DFT results

Compound & Space group & Method & Result \\
\hline
Mg2Cd2SeTe3 & Pm & PBEsol & atomic volume 32 Å³/atom \\
Mo$_{2}$PtC & P$\bar{3}$m1 & HSE06 & density of states within about 0.2 eV of the Fermi energy 0.550 states/eV per atom; Fermi-surface average of v$_{F}$ 5.235 10⁵ m/s \\